DFT results

amorphous In-Ga-Zn-O (In:Ga:Zn = 1:3:6), O atom (bonded to 2 Ga and 1 Zn; to 2 Ga and 2 Zn without the defect; 3.04 Å from the defect) at interstitial H (charge +1; as a hydroxyl; nearest metals Ga at 2.2 Å, Zn at 2.3 Å, Zn at 2.3 Å, Zn at 2.7 Å and Zn at 2.8 Å) by HSE06 on r2SCAN geometries (remark: such values missed their lab check; a learned potential made the glass; includes a lasting rearrangement of the glass) → oxygen-17 quadrupolar coupling C_Q 4.45 MHz